Calculated properties

crystal  system  theory  remark  C_Q(¹⁷O) [MHz]  η (EFG)
amorphous InGaZnO4  O atom (bonded to 1 In, 1 Ga and 1 Zn; 3.67 Å from the defect) at interstitial H (charge -1; as a hydroxyl; nearest metals Ga at 2.5 Å, Ga at 2.7 Å, In at 2.8 Å, Ga at 3.2 Å and Zn at 3.2 Å)  r²SCAN  such values missed their lab check; a learned potential made the glass; it may ionize in a larger cell; metals trap two of the electrons, and in HSE06 such forms are almost never as stable as charge +1; includes a lasting rearrangement of the glass  5.45  0.14